formula; case; functional; remark; C_Q(²H) [MHz]; asymmetry ηQ of the quadrupole coupling tensor
non-crystalline In–Ga–Zn oxide with [In]:[Ga]:[Zn] = 2:3:1; "H atom (of a hydroxyl; nearest O at 0.973 and 2.18 Å; its O has Zn at 2.08 Å (which has 5 O), In at 2.23 Å (6 O), In at 2.28 Å (7 O)) at interstitial H (charge +1; as a hydroxyl; nearest metals Zn at 2.5 Å, In at 2.7 Å, Zn at 2.7 Å, In at 2.8 Å and Ga at 3.1 Å)"; LAK on r²SCAN geometries; "such values missed their lab check, which had only other elements; a learned potential made the glass; includes a lasting rearrangement of the glass"; 0.275; 0.03
amorphous InGaZnO4 (cooled at 3 K/ps); "H atom (neighbours Zn at 1.59 Å (which has 4 O), Ga at 1.74 Å (4 O); nearest O at 2.36 and 2.46 Å) at interstitial H (charge -1; as H on metal; nearest metals Zn at 1.6 Å, Ga at 1.7 Å, Zn at 3.0 Å, Ga at 3.2 Å and In at 3.3 Å)"; LAK on r²SCAN geometries; "such values missed their lab check, which had only other elements; a learned potential made the glass; usually not the lowest form at this charge"; 0.092; 0.16
amorphous In-Zn oxide (In:Zn = 5:1); "H atom (of a hydroxyl; nearest O at 1.048 and 1.36 Å; its O has Zn at 1.97 Å (which has 3 O), In at 2.13 Å (6 O), In at 2.36 Å (6 O)) at interstitial H (charge -1; as a hydroxyl; nearest metals Zn at 2.4 Å, In at 2.6 Å, In at 2.6 Å, In at 2.7 Å and In at 2.9 Å)"; HSE06 on r²SCAN geometries; "such values missed their lab check, which had only other elements; a learned potential made the glass; metals trap two of the electrons, and in HSE06 such forms are almost never as stable as charge +1; includes a lasting rearrangement of the glass"; 0.103; 0.14
non-crystalline In–Ga–Zn oxide with [In]:[Ga]:[Zn] = 3:2:1; "H atom (of a hydroxyl; nearest O at 0.969 and 2.05 Å; its O has Zn at 2.03 Å (which has 4 O), In at 2.23 Å (5 O), In at 2.24 Å (6 O)) at interstitial H (charge +1; as a hydroxyl; nearest metals Zn at 2.3 Å, In at 2.4 Å, In at 2.6 Å, In at 2.7 Å and In at 3.5 Å)"; DFT-r2SCAN; "such values missed their lab check, which had only other elements; a learned potential made the glass"; 0.284; 0.02
amorphous InGaO_x (In/Ga = 2/1); "H atom (neighbours In at 1.89 Å (which has 5 O), In at 2.02 Å (5 O), In at 2.18 Å (5 O); nearest O at 2.53 and 2.58 Å) at an O vacancy holding one H (charge +1; as H on metal; the missing O was bonded to 3 In and 1 Ga; nearest metals In at 2.2 Å, In at 2.2 Å, In at 2.2 Å, Ga at 2.3 Å and Ga at 4.0 Å)"; LAK on r²SCAN geometries; "such values missed their lab check, which had only other elements; a learned potential made the glass; the sign means little, as η is near 1"; -0.037; 0.89